Calculated properties

crystal & space group & system & theory & ionization energy [eV] \\
\hline
SnGePBr & - & sheet & PBEsol & 5.20 \\
M'-YTaO4 & P2/c & (010) surface, 5.5 Å film & PBE & 7.64 \\
cubic ZrPtGe (1 1 0) & #216 & 10.8 Å slab & WC & 3.69 \\
CuCl & - & (110)-oriented film, approximately 9 Å thick, with F on the outermost Cl sites & MS2 & 4.75 \\